First-principles data

| Compound | Case | Method | Cell spin magnetic moment [Bohr magnetons] | Maximum local spin moment [Bohr magnetons] | Largest single-atom μ_orb (magnitude) [Bohr magnetons] |
|---|---|---|---|---|---|
| beta-TeO3 | point defect Li_Te, site fraction 1/8 | PBEsol+SOC | 4.999 | 0.559 | 0.005 |